With HSE06, we obtain for RbBaCoH6 [F-43m] a calculated E$_{g}$ of 4.24 eV.
With r²SCAN, we obtain for Hf$_{5}$NiRu$_{4}$ [P4/mmm] a calculated E$_{g}$ of 0.00 eV.
With HSE06, we obtain for Mn(SO$_{4}$)F [P-1] a calculated E$_{g}$ of 2.92 eV.
With r2SCAN+rVV10, we obtain for C5H8N12O5 [P-1] a calculated E$_{g}$ of 3.03 eV.